Relaxed structures from a DFT study of interstitial Li at the Lomer edge dislocation in Ge (Fd-3m)

They can include metastable forms and reference structures, such as a clean host or a free molecule. Learned potentials proposed many of the starting structures, and made any amorphous part.

The defect in the dipole's cell (Ge560Li, charge +1), relaxed in r2SCAN:
561
Lattice="19.962 -20.1924 -2.0262 19.9653 20.1924 1.9898 0 0 16.0607" pbc="T T T"
Ge 20.048 -18.037 -0.018
Ge 18.172 -16.55 -0.017
Ge 22.151 -16.591 -0.021
Ge 20.493 -12.272 -0.018
Ge 24.501 -12.272 -0.024
Ge 16.605 -12.221 -0.013
Ge 12.723 -12.025 -0.009
Ge 18.568 -10.79 -0.015
Ge 22.5 -10.821 -0.022
Ge 26.569 -10.85 -0.026
Ge 10.644 -10.709 -0.007
Ge 14.725 -10.72 -0.012
Ge 8.646 -6.764 -0.007
Ge 12.642 -6.763 -0.011
Ge 16.519 -6.605 -0.014
Ge 20.393 -6.491 -0.019
Ge 24.425 -6.454 -0.024
Ge 28.557 -6.31 -0.027
Ge 32.661 -6.311 -0.03
Ge 10.643 -5.469 -0.009
Ge 6.78 -5.259 -0.008
Ge 14.509 -5.26 -0.012
Ge 18.356 -5.054 -0.017
Ge 22.334 -5.034 -0.021
Ge 26.398 -4.959 -0.026
Ge 34.819 -4.96 -0.033
Ge 30.608 -4.779 -0.029
Ge 9.399 -1.309 -0.009
Ge 11.891 -1.31 -0.01
Ge 5.636 -0.82 -0.004
Ge 15.653 -0.82 -0.015
Ge 1.605 -0.746 -0.002
Ge 19.686 -0.746 -0.018
Ge 23.725 -0.695 -0.022
Ge 37.494 -0.695 -0.037
Ge 27.827 -0.564 -0.027
Ge 33.392 -0.564 -0.034
Ge 19.683 -19.443 1.99
Ge 22.333 -15.157 1.987
Ge 18.355 -15.134 1.991
Ge 20.392 -13.698 1.989
Ge 24.423 -13.739 1.984
Ge 16.518 -13.583 1.999
Ge 10.644 -9.407 2.018
Ge 14.665 -9.408 2.011
Ge 18.561 -9.397 1.994
Ge 22.499 -9.37 1.986
Ge 26.569 -9.345 1.982
Ge 30.608 -9.337 1.979
Ge 8.627 -8.091 2.001
Ge 12.659 -8.09 1.997
Ge 16.594 -7.97 1.997
Ge 20.489 -7.918 1.99
Ge 24.5 -7.921 1.984
Ge 28.582 -7.829 1.98
Ge 10.644 -4.17 2
Ge 6.87 -3.899 2.001
Ge 14.421 -3.901 1.997
Ge 18.172 -3.638 1.991
Ge 22.153 -3.6 1.987
Ge 26.267 -3.498 1.982
Ge 34.953 -3.499 1.975
Ge 30.61 -3.244 1.979
Ge 8.872 -2.596 1.999
Ge 12.417 -2.598 1.998
Ge 5.191 -2.216 2.004
Ge 16.098 -2.216 1.993
Ge 20.049 -2.153 1.99
Ge 24.069 -2.111 1.986
Ge 37.148 -2.111 1.971
Ge 28.239 -1.975 1.982
Ge 32.98 -1.977 1.975
Ge 8.274 1.971 2.002
Ge 13.016 1.971 1.995
Ge 4.105 2.113 2.005
Ge 17.186 2.113 1.991
Ge 21.205 2.156 1.987
Ge 25.15 2.215 1.985
Ge 36.069 2.214 1.974
Ge 28.818 2.579 1.979
Ge 32.397 2.578 1.978
Ge 10.644 3.238 1.998
Ge 6.302 3.496 2.002
Ge 14.987 3.495 1.995
Ge 19.1 3.603 1.991
Ge 23.08 3.643 1.987
Ge 26.828 3.901 1.982
Ge 34.389 3.898 1.977
Ge 30.608 4.128 1.981
Li 30.61 6.799 1.981
Ge 8.62 7.826 1.999
Ge 12.672 7.826 1.997
Ge 16.753 7.92 1.993
Ge 20.762 7.921 1.988
Ge 24.646 7.974 1.984
Ge 28.531 8.168 1.985
Ge 10.645 9.333 1.998
Ge 14.683 9.343 1.995
Ge 18.752 9.371 1.991
Ge 22.684 9.407 1.985
Ge 26.527 9.471 1.984
Ge 24.735 13.59 1.984
Ge 16.831 13.738 1.993
Ge 20.86 13.703 1.989
Ge 22.897 15.139 1.987
Ge 18.919 15.16 1.989
Ge 20.047 -18.036 3.998
Ge 18.17 -16.55 3.998
Ge 22.15 -16.59 3.994
Ge 20.488 -12.272 3.997
Ge 24.499 -12.272 3.992
Ge 16.588 -12.211 4.004
Ge 12.653 -12.079 4.009
Ge 10.642 -10.757 4.014
Ge 14.664 -10.767 4.005
Ge 18.56 -10.792 4.001
Ge 22.497 -10.821 3.993
Ge 26.568 -10.85 3.99
Ge 8.645 -6.766 4.011
Ge 12.643 -6.765 4.008
Ge 16.52 -6.603 4.006
Ge 20.393 -6.491 3.997
Ge 24.425 -6.454 3.992
Ge 28.557 -6.31 3.988
Ge 32.661 -6.31 3.985
Ge 10.643 -5.471 4.007
Ge 6.78 -5.259 4.009
Ge 14.508 -5.261 4.005
Ge 18.356 -5.053 4
Ge 22.335 -5.034 3.995
Ge 26.398 -4.959 3.99
Ge 34.818 -4.96 3.983
Ge 30.608 -4.779 3.987
Ge 9.399 -1.309 4.007
Ge 11.891 -1.311 4.006
Ge 5.635 -0.82 4.012
Ge 15.654 -0.82 4
Ge 1.605 -0.746 4.014
Ge 19.686 -0.746 3.998
Ge 23.724 -0.695 3.995
Ge 37.495 -0.694 3.98
Ge 27.826 -0.563 3.991
Ge 33.393 -0.563 3.983
Ge 7.864 0.556 4.009
Ge 13.425 0.556 4.002
Ge 3.759 0.696 4.013
Ge 17.529 0.697 3.998
Ge 21.569 0.75 3.995
Ge 25.6 0.822 3.994
Ge 35.618 0.821 3.983
Ge 29.361 1.302 3.991
Ge 31.854 1.3 3.988
Ge 10.645 4.774 4.006
Ge 6.434 4.957 4.009
Ge 14.856 4.957 4.002
Ge 18.921 5.036 3.998
Ge 22.898 5.059 3.995
Ge 26.742 5.265 3.985
Ge 34.473 5.262 3.981
Ge 8.593 6.306 4.007
Ge 12.697 6.306 4.004
Ge 16.828 6.454 4.001
Ge 20.86 6.496 3.997
Ge 24.732 6.612 3.996
Ge 28.606 6.773 3.995
Ge 32.611 6.775 3.992
Ge 14.686 10.847 4.002
Ge 18.755 10.823 3.999
Ge 22.693 10.799 3.995
Ge 26.587 10.783 4.007
Ge 24.659 12.224 3.995
Ge 16.753 12.272 4
Ge 20.762 12.276 3.996
Ge 12.671 12.363 4.004
Ge 19.102 16.593 3.998
Ge 23.083 16.555 3.996
Ge 21.205 18.04 3.995
Ge 30.61 5.417 4.05
Ge 19.681 -19.444 6.005
Ge 22.332 -15.158 6.003
Ge 18.354 -15.133 6.007
Ge 20.392 -13.699 6.004
Ge 24.422 -13.739 5.999
Ge 16.517 -13.583 6.011
Ge 10.643 -9.418 6.019
Ge 14.661 -9.423 6.01
Ge 18.558 -9.397 6.008
Ge 22.497 -9.37 6.001
Ge 26.568 -9.345 5.997
Ge 30.608 -9.337 5.994
Ge 8.628 -8.099 6.016
Ge 12.658 -8.1 6.012
Ge 16.587 -7.978 6.009
Ge 20.487 -7.919 6.005
Ge 24.499 -7.921 5.999
Ge 28.582 -7.829 5.996
Ge 10.644 -4.172 6.015
Ge 6.869 -3.899 6.016
Ge 14.421 -3.9 6.013
Ge 18.172 -3.637 6.007
Ge 22.153 -3.6 6.003
Ge 26.267 -3.498 5.998
Ge 34.952 -3.498 5.991
Ge 30.61 -3.243 5.994
Ge 8.872 -2.596 6.015
Ge 12.418 -2.599 6.014
Ge 5.191 -2.215 6.019
Ge 16.099 -2.215 6.008
Ge 20.049 -2.153 6.006
Ge 24.069 -2.112 6.002
Ge 37.147 -2.112 5.987
Ge 28.238 -1.976 6
Ge 32.979 -1.975 5.992
Ge 8.273 1.971 6.017
Ge 13.017 1.971 6.01
Ge 4.104 2.113 6.021
Ge 17.187 2.114 6.006
Ge 21.207 2.157 6.003
Ge 25.156 2.221 6
Ge 36.062 2.221 5.989
Ge 28.822 2.585 5.999
Ge 32.395 2.579 5.997
Ge 10.644 3.238 6.013
Ge 6.301 3.496 6.016
Ge 14.988 3.495 6.01
Ge 19.102 3.603 6.006
Ge 23.083 3.643 6.003
Ge 26.832 3.909 5.998
Ge 34.383 3.906 5.994
Ge 8.62 7.826 6.014
Ge 12.672 7.825 6.012
Ge 16.755 7.92 6.008
Ge 20.766 7.922 6.004
Ge 24.664 7.984 6.002
Ge 28.599 8.112 6.001
Ge 10.645 9.333 6.013
Ge 14.684 9.343 6.01
Ge 18.755 9.371 6.007
Ge 22.692 9.404 6.001
Ge 26.588 9.426 6.001
Ge 24.734 13.592 6.003
Ge 16.831 13.738 6.008
Ge 20.86 13.703 6.005
Ge 22.896 15.14 6.004
Ge 18.919 15.16 6.005
Ge 30.61 4.135 6.054
Ge 20.045 -18.037 8.013
Ge 18.168 -16.551 8.013
Ge 22.149 -16.591 8.01
Ge 20.487 -12.272 8.012
Ge 24.498 -12.273 8.007
Ge 16.585 -12.21 8.017
Ge 12.658 -12.08 8.019
Ge 10.644 -10.761 8.021
Ge 14.663 -10.762 8.017
Ge 18.558 -10.793 8.015
Ge 22.496 -10.822 8.008
Ge 26.567 -10.85 8.005
Ge 8.645 -6.768 8.023
Ge 12.643 -6.768 8.019
Ge 16.517 -6.608 8.017
Ge 20.392 -6.491 8.011
Ge 24.425 -6.455 8.007
Ge 28.556 -6.31 8.003
Ge 32.662 -6.311 8
Ge 10.643 -5.474 8.021
Ge 6.781 -5.26 8.023
Ge 14.508 -5.262 8.019
Ge 18.354 -5.056 8.014
Ge 22.334 -5.034 8.01
Ge 26.397 -4.96 8.006
Ge 34.819 -4.96 7.998
Ge 30.608 -4.78 8.002
Ge 9.399 -1.308 8.021
Ge 11.891 -1.31 8.021
Ge 5.635 -0.819 8.027
Ge 15.654 -0.819 8.015
Ge 1.603 -0.745 8.029
Ge 19.687 -0.745 8.013
Ge 23.727 -0.694 8.009
Ge 37.491 -0.693 7.994
Ge 27.827 -0.563 8.008
Ge 33.392 -0.563 8
Ge 7.863 0.556 8.024
Ge 13.426 0.556 8.017
Ge 3.758 0.696 8.028
Ge 17.53 0.697 8.013
Ge 21.571 0.749 8.01
Ge 25.603 0.822 8.007
Ge 35.615 0.823 7.996
Ge 29.36 1.302 8.008
Ge 31.854 1.3 8.007
Ge 10.645 4.774 8.021
Ge 6.434 4.957 8.024
Ge 14.857 4.957 8.017
Ge 18.922 5.037 8.013
Ge 22.899 5.06 8.01
Ge 26.745 5.269 8.006
Ge 34.471 5.266 8.002
Ge 30.609 5.493 8.019
Ge 8.592 6.306 8.022
Ge 12.697 6.306 8.019
Ge 16.829 6.453 8.016
Ge 20.861 6.495 8.012
Ge 24.734 6.612 8.008
Ge 28.605 6.777 8.007
Ge 32.612 6.777 8.003
Ge 14.686 10.847 8.017
Ge 18.757 10.823 8.014
Ge 22.695 10.798 8.009
Ge 26.592 10.77 8.007
Ge 24.667 12.216 8.007
Ge 16.754 12.272 8.016
Ge 20.764 12.276 8.011
Ge 12.672 12.363 8.019
Ge 19.102 16.593 8.014
Ge 23.083 16.556 8.012
Ge 21.205 18.04 8.011
Ge 19.681 -19.445 10.02
Ge 22.332 -15.158 10.018
Ge 18.354 -15.134 10.021
Ge 20.391 -13.699 10.018
Ge 24.422 -13.739 10.014
Ge 16.517 -13.584 10.023
Ge 10.644 -9.419 10.025
Ge 14.661 -9.423 10.025
Ge 18.558 -9.398 10.022
Ge 22.497 -9.37 10.016
Ge 26.568 -9.346 10.012
Ge 30.608 -9.337 10.009
Ge 8.629 -8.1 10.03
Ge 12.658 -8.1 10.027
Ge 16.587 -7.978 10.024
Ge 20.487 -7.919 10.019
Ge 24.498 -7.921 10.014
Ge 28.581 -7.829 10.011
Ge 10.644 -4.171 10.028
Ge 6.869 -3.898 10.029
Ge 14.422 -3.9 10.026
Ge 18.172 -3.637 10.019
Ge 22.155 -3.599 10.017
Ge 26.267 -3.499 10.012
Ge 34.952 -3.499 10.006
Ge 30.61 -3.244 10.009
Ge 8.872 -2.596 10.028
Ge 12.418 -2.599 10.028
Ge 5.19 -2.215 10.033
Ge 16.099 -2.215 10.022
Ge 20.05 -2.153 10.02
Ge 24.071 -2.112 10.017
Ge 37.145 -2.111 10.002
Ge 28.238 -1.978 10.013
Ge 32.979 -1.978 10.005
Ge 8.273 1.971 10.032
Ge 13.017 1.971 10.025
Ge 4.103 2.113 10.036
Ge 17.188 2.114 10.021
Ge 21.208 2.157 10.018
Ge 25.157 2.218 10.015
Ge 36.061 2.218 10.005
Ge 28.834 2.599 10.01
Ge 32.381 2.597 10.009
Ge 10.643 3.238 10.029
Ge 6.3 3.495 10.032
Ge 14.988 3.495 10.025
Ge 19.103 3.603 10.021
Ge 23.084 3.642 10.018
Ge 26.833 3.904 10.011
Ge 34.382 3.902 10.007
Ge 30.608 4.17 10.009
Ge 8.62 7.825 10.03
Ge 12.672 7.825 10.027
Ge 16.755 7.92 10.024
Ge 20.767 7.922 10.019
Ge 24.666 7.984 10.014
Ge 28.595 8.112 10.013
Ge 10.645 9.333 10.028
Ge 14.685 9.343 10.025
Ge 18.756 9.371 10.022
Ge 22.694 9.403 10.016
Ge 26.589 9.43 10.014
Ge 24.737 13.587 10.014
Ge 16.831 13.738 10.023
Ge 20.861 13.703 10.02
Ge 22.899 15.137 10.017
Ge 18.919 15.16 10.021
Ge 20.047 -18.037 12.027
Ge 18.17 -16.552 12.027
Ge 22.15 -16.591 12.025
Ge 20.487 -12.272 12.027
Ge 24.498 -12.273 12.022
Ge 16.588 -12.212 12.029
Ge 12.654 -12.082 12.032
Ge 10.643 -10.759 12.031
Ge 14.663 -10.767 12.031
Ge 18.559 -10.792 12.029
Ge 22.497 -10.822 12.023
Ge 26.567 -10.85 12.02
Ge 8.645 -6.766 12.035
Ge 12.643 -6.766 12.031
Ge 16.52 -6.603 12.028
Ge 20.393 -6.491 12.025
Ge 24.425 -6.455 12.021
Ge 28.556 -6.31 12.018
Ge 32.661 -6.311 12.015
Ge 10.643 -5.472 12.036
Ge 6.78 -5.259 12.037
Ge 14.508 -5.261 12.033
Ge 18.357 -5.053 12.027
Ge 22.334 -5.035 12.024
Ge 26.397 -4.96 12.02
Ge 34.819 -4.961 12.013
Ge 30.608 -4.78 12.016
Ge 9.399 -1.309 12.036
Ge 11.892 -1.31 12.035
Ge 5.635 -0.82 12.041
Ge 15.654 -0.819 12.03
Ge 1.603 -0.746 12.043
Ge 19.687 -0.746 12.028
Ge 23.727 -0.694 12.025
Ge 37.491 -0.694 12.01
Ge 27.827 -0.564 12.018
Ge 33.392 -0.563 12.011
Ge 7.863 0.556 12.04
Ge 13.425 0.556 12.032
Ge 3.758 0.695 12.043
Ge 17.53 0.697 12.029
Ge 21.571 0.749 12.025
Ge 25.603 0.822 12.024
Ge 35.615 0.822 12.012
Ge 29.36 1.302 12.012
Ge 31.854 1.3 12.01
Ge 10.645 4.774 12.036
Ge 6.434 4.957 12.04
Ge 14.857 4.957 12.033
Ge 18.922 5.036 12.028
Ge 22.899 5.059 12.024
Ge 26.745 5.268 12.017
Ge 34.472 5.265 12.013
Ge 30.609 5.492 12.001
Ge 8.592 6.306 12.037
Ge 12.697 6.306 12.034
Ge 16.829 6.453 12.031
Ge 20.861 6.495 12.027
Ge 24.734 6.611 12.02
Ge 28.605 6.776 12.018
Ge 32.612 6.776 12.015
Ge 14.686 10.847 12.033
Ge 18.757 10.823 12.029
Ge 22.696 10.798 12.023
Ge 26.592 10.77 12.021
Ge 24.667 12.216 12.022
Ge 16.755 12.271 12.031
Ge 20.765 12.275 12.026
Ge 12.672 12.363 12.034
Ge 19.1 16.594 12.028
Ge 23.083 16.556 12.024
Ge 21.204 18.04 12.025
Ge 19.683 -19.444 14.035
Ge 22.332 -15.158 14.033
Ge 18.354 -15.135 14.036
Ge 20.392 -13.699 14.034
Ge 24.423 -13.739 14.03
Ge 16.518 -13.583 14.035
Ge 10.644 -9.409 14.026
Ge 14.666 -9.41 14.025
Ge 18.56 -9.397 14.036
Ge 22.499 -9.37 14.031
Ge 26.569 -9.345 14.028
Ge 30.608 -9.337 14.025
Ge 8.628 -8.092 14.046
Ge 12.66 -8.092 14.042
Ge 16.594 -7.97 14.036
Ge 20.489 -7.918 14.034
Ge 24.5 -7.921 14.029
Ge 28.582 -7.829 14.025
Ge 10.645 -4.17 14.043
Ge 6.87 -3.899 14.044
Ge 14.421 -3.901 14.041
Ge 18.172 -3.638 14.035
Ge 22.153 -3.601 14.032
Ge 26.267 -3.499 14.027
Ge 34.951 -3.499 14.02
Ge 30.61 -3.244 14.023
Ge 8.872 -2.595 14.043
Ge 12.418 -2.598 14.043
Ge 5.191 -2.216 14.049
Ge 16.099 -2.216 14.038
Ge 20.049 -2.153 14.035
Ge 24.069 -2.113 14.031
Ge 37.147 -2.113 14.016
Ge 28.238 -1.977 14.026
Ge 32.979 -1.976 14.019
Ge 8.273 1.971 14.047
Ge 13.017 1.971 14.04
Ge 17.187 2.113 14.036
Ge 21.207 2.156 14.033
Ge 25.157 2.22 14.031
Ge 36.062 2.22 14.02
Ge 28.823 2.585 14.021
Ge 32.395 2.578 14.021
Ge 10.644 3.238 14.044
Ge 6.301 3.495 14.047
Ge 14.987 3.495 14.04
Ge 19.102 3.603 14.036
Ge 23.083 3.642 14.032
Ge 26.833 3.908 14.025
Ge 34.383 3.905 14.021
Ge 30.611 4.136 13.967
Ge 8.62 7.825 14.045
Ge 12.672 7.826 14.042
Ge 16.755 7.92 14.039
Ge 20.767 7.922 14.034
Ge 24.664 7.983 14.027
Ge 28.6 8.11 14.025
Ge 10.645 9.333 14.043
Ge 14.684 9.343 14.04
Ge 18.755 9.371 14.037
Ge 22.693 9.404 14.03
Ge 26.589 9.425 14.027
Ge 24.734 13.592 14.026
Ge 16.831 13.738 14.038
Ge 20.861 13.703 14.033
Ge 22.897 15.14 14.031
Ge 18.919 15.159 14.034
Ge 4.104 2.112 14.051
Ge 13.425 0.556 16.048
Ge 17.529 0.696 16.044
Ge 21.569 0.749 16.04
Ge 25.601 0.821 16.037
Ge 35.618 0.82 16.025
Ge 29.362 1.302 16.028
Ge 31.854 1.298 16.029
Ge 14.856 4.957 16.048
Ge 18.921 5.036 16.043
Ge 22.898 5.058 16.039
Ge 26.742 5.264 16.039
Ge 34.474 5.261 16.035
Ge 30.61 5.418 15.974
Ge 12.697 6.306 16.05
Ge 16.828 6.453 16.046
Ge 20.86 6.495 16.042
Ge 24.733 6.612 16.033
Ge 28.606 6.774 16.033
Ge 32.612 6.774 16.029
Ge 14.686 10.847 16.048
Ge 18.756 10.823 16.044
Ge 22.693 10.799 16.037
Ge 26.588 10.783 16.021
Ge 24.66 12.224 16.034
Ge 16.754 12.272 16.045
Ge 20.763 12.276 16.04
Ge 12.671 12.363 16.049
Ge 19.102 16.592 16.042
Ge 23.083 16.555 16.04
Ge 21.205 18.039 16.04
Ge 7.864 0.556 16.055
Ge 3.759 0.695 16.059
Ge 10.645 4.774 16.051
Ge 6.434 4.957 16.055
Ge 8.592 6.306 16.053
